Computed values

Task: estimate the r2SCAN+rVV10 result for an Al₈SiO₁₄(110) slab (Pmc2₁).
Answer: γ_surf 2.1 J/m^2

Q: What does r2SCAN+DMFT at 600 K with no U on the anions give for potassium iridium oxide (KIr₂O₆) (P3̄1m)?
A: The conductivity spectral weight from 0 to 0.5 eV in DMFT, normalised to its band-theory value is 96 %, the daylight transmittance at a film thickness of 10 nm from dynamical mean-field theory is 84.6 %, the DMFT solar absorptance of a flat metal surface is 63 %, the DMFT absorption coefficient at 633 nm is 14.7 per μm, the DMFT reflectance at 633 nm is 36 % and the paramagnetic gap from the DMFT optics calculation is 0.0 eV.

Task: estimate the r2SCAN meta-GGA result for CdInSbTe (Pmn2₁).
Answer: E_f -0.4 eV/atom

Q: What does r2SCAN+D4 give for Bi4Te2Se (R-3m)?
A: The V/N is 34 Å3/atom.

Task: estimate the r2SCAN meta-GGA result for zinc blende BePo.
Answer: rigidity modulus 35 GPa and Young's modulus 85 GPa

Task: estimate the r2SCAN meta-GGA result for bismuth oxide (Bi₄O₇) (P1̄).
Answer: aa component of the lattice thermal conductivity tensor at room temperature (BTE with r2SCAN force constants) 1.08 W/mK, phonon thermal conductivity along b at room temperature from r²SCAN Boltzmann transport calculations 0.90 W/mK, c-axis phonon thermal conductivity κ_ph at room temperature (Boltzmann transport equation, r²SCAN meta-GGA) 1.41 W/mK, phonon mean free path at 50% cumulative lattice thermal conductivity at room temperature (BTE, r2SCAN) 5.6 nm, lattice contribution to the thermal conductivity at room temperature (directional average, single isotope per element, r2SCAN + BTE) 1.14 W/mK and r2SCAN BTE 4ph share of heat-carrying phonon scattering at room temperature 22.7 %

Q: What does r2SCAN+rVV10 give for sulvanite-type Cu₃TaSe₄?
A: The wavenumber of the lowest optical phonon at the Γ point is 74 cm⁻¹, the max. Gamma-point phonon frequency (incl. LO/TO splitting) is 285 cm⁻¹ and the reciprocal effective permittivity for polarons (1/ε∞ − 1/ε0) is 0.0053.

Task: estimate the time-dependent r2SCAN result for Li₃Cu₂Al₃ intermetallic (R3m).
Answer: energy loss at the strongest EEL peak by time-dependent density functional theory 14.8 eV

Task: estimate the anisotropic Eliashberg theory in r2SCAN result for Pm₃CO₂ (C2/c).
Answer: superconducting transition temperature from anisotropic Eliashberg theory with the r2SCAN functional 0.4 K

Measurements on Er3CuGeS7 (P63) find a density of 6.0248 g/cm³ (hexagonal, calculated from X-ray cell).
Q: What does r2SCAN+rVV10 give for Er₃CuGeS₇ (P6₃)?
A: The D_calc is 6.07 g/cm3 and the energy above the convex hull of competing phases is -21 meV/atom.

Q: What does r2SCAN+rVV10 give for the (0001) surface of Sb3TeS2 (P-3m1)?
A: The work function φ is 4.3 eV.

Task: estimate the r2SCAN+D4 result for Ag₁₀Si₄O₁₃ (P1̄).
Answer: calculated band gap 0.7 eV

Task: estimate the r2SCAN meta-GGA result for the (110) surface of scandium hafnium silicide (ScHfSi₂) (Amm2).
Answer: γ_surf 1.5 J/m^2

Q: What does r2SCAN+U give for a clinopyroxene MnGeO₃(130) slab?
A: The γ_surf is 0.8 J/m^2.

Task: estimate the r2SCAN meta-GGA result for Fe2NiAl (F-43m).
Answer: E_f -0.3 eV/atom

Q: What does r2SCAN meta-GGA give for infinite-layer CaCuO₂?
A: The E_f is -2.0 eV/atom.

Q: What does r2SCAN meta-GGA give for the (211) surface of Rh6In2Si (Fm-3m)?
A: The work function φ is 4.7 eV.

Task: estimate the Ziman's formula (on r2SCAN's electron-phonon coupling, with PBEsol's spin-orbit correction) result for barium bismuth oxide (Ba₃BiO) (Pm3̄m).
Answer: r2SCAN phonon-limited temperature coefficient of resistivity α at room temperature with any correction for spin-orbit coupling 0.346 % per K

Q: What does r2SCAN+rVV10 give for ordered Ba₀.₅Sr₀.₅Hf₀.₅Zr₀.₅O₃ (F4̄3m)?
A: The D_calc is 6.85 g/cm3, the energy above the convex hull of competing phases is 27 meV/atom and the cohesive energy is 7.06 eV/atom.

As measured, AlB2 (P6/mmm) has a Young's modulus of 412 GPa.
Q: What does r2SCAN meta-GGA give for aluminum boride (AlB₂) (P6/mmm)?
A: The rigidity modulus is 126 GPa and the Young's modulus is 311 GPa.

Q: What does r2SCAN meta-GGA give for a MgGe₂O₅(100) slab (Pbam)?
A: The γ_surf is 1.1 J/m^2.

Q: What does Boltzmann equation in the hybrid HSE06+D3 give for magnesium gallium telluride (Mg₂Ga₂Te₅) (P3̄m1) (remark: relaxed again to a volume 10% smaller than its try's)?
A: The κ_ph anisotropy ratio (max/min, 300 K, HSE06-BTE) is 3.84, the relative coherence contribution to the lattice thermal conductivity at room temperature (BTE, HSE06) is 3.15 %, the avg. phonon linewidth/frequency (300 K, BTE, HSE06) is 2.14 %, the lowest directional lattice thermal conductivity at room temperature from the Boltzmann transport equation with HSE06 is 1.10 W/mK, the HSE06-BTE ⟨κ_l⟩ at room temperature is 3.18 W/mK and the HSE06 mean lattice thermal conductivity κ_lat at room temperature including boundary scattering in 50 nm grains is 2 W/mK.

Task: estimate the r2SCAN meta-GGA result for lanthanum rhenium nitride (LaReN₃) (R3̄c).
Answer: D_calc 9.96 g/cm3, energy above the convex hull of competing phases -92 meV/atom, cohesive energy 6.11 eV/atom and DOS at E_F 0.21 per eV per atom

Q: What does r2SCAN meta-GGA give for the (110) surface of Fe4RhSi (P4/mmm)?
A: The work function φ is 4.8 eV.

Task: estimate the r2SCAN meta-GGA result for MnCN2 (R-3m).
Answer: wavenumber of the lowest optical phonon at the Γ point 209 cm⁻¹

Task: estimate the r2SCAN+rVV10 result for thorium niobium carbide (ThNbC₂) (Pnma).
Answer: D_calc 9.65 g/cm3, energy above the convex hull of competing phases -7 meV/atom, cohesive energy 7.67 eV/atom and DOS at E_F 0.31 per eV per atom

Task: estimate the r2SCAN meta-GGA result for palladium zirconium fluoride (PdZrF₆) (R3̄).
Answer: rigidity modulus 16 GPa and Young's modulus 33 GPa

Q: What does DFT (PBEsol) give for La₂ON (R3̄m)?
A: The rigidity modulus is 68 GPa and the Young's modulus is 176 GPa.

Task: estimate the Boltzmann equation in r2SCAN+U result for Mg2FeNb2O8 (C2/c).
Answer: wave-like tunneling fraction of the lattice thermal conductivity at room temperature from the Boltzmann transport equation with r2SCAN+U 13.00 % and r2SCAN+U BTE mode-averaged phonon linewidth normalized by frequency at room temperature 1.80 %

Task: estimate the TASK result for Sr5W3O14 (Aea2).
Answer: calculated TASK band gap indirectness (E_dir − E_g) 0.21 eV

Task: estimate the r2SCAN0 result for scandium aluminum oxide (Sc₃AlO₆) (R3̄).
Answer: V/N 11 Å3/atom

Task: estimate the r2SCAN meta-GGA result for the (231) surface of Zr₄Ir intermetallic (I4/m).
Answer: work function φ 3.6 eV